DFT results

We ran DFT-HSE06 on a (011)-oriented surface of CuLaS₂ in P2₁/c (top layer Cu, then S, from the bulk band edges) and found that its ionization energy is 5.31 eV.
When a (100)-oriented surface of Ti₂GdO₅ in Pbam (top layer 2 O, then Gd) is calculated with r2SCAN+U, the outer atoms move out from slab middle (O) is -0.19 Å.